{"compound": "hexagonal AcInGa(10-13) slab", "space_group": "P63mc", "method": "r2SCAN+rVV10", "surface energy [J/m²]": 1.10}
{"compound": "monoclinic AgHgCdInS4(100) slab", "space_group": "Pc", "method": "r2SCAN+rVV10", "surface energy [J/m²]": 0.49}
{"compound": "RbAuZn", "space_group": "P-3m1", "system": "(10-13) surface", "method": "r2SCAN", "surface energy [J/m²]": 0.40}
{"compound": "monoclinic K2TlP7(22-1) slab", "space_group": "Cc", "method": "r2SCAN+rVV10", "surface energy [J/m²]": 0.26}
{"compound": "B19 WIr(011) slab", "method": "r2SCAN", "surface energy [J/m²]": 3.08}
{"compound": "trigonal Nd3ON2(01-11) slab", "space_group": "P-3m1", "method": "r2SCAN", "surface energy [J/m²]": 1.28}
{"compound": "orthorhombic ZnSnF4(010) slab", "space_group": "Pnna", "method": "r2SCAN", "surface energy [J/m²]": 0.12}
{"compound": "orthorhombic Ba2WO5(110) slab", "space_group": "Cmc21", "method": "r2SCAN", "surface energy [J/m²]": 0.50}